Task: estimate the DFT-r2SCAN result for triclinic TlSbS2.
Answer: cohesive energy 3.05 eV per atom

Q: What does r2SCANh give for rock-salt RbCl (Fm-3m, No. 225) (geometry from r2SCAN plus rVV10 nonlocal correlation)?
A: The calculated minimum direct band gap is 6.34 eV.
As measured, it has a band gap of 8.3 eV.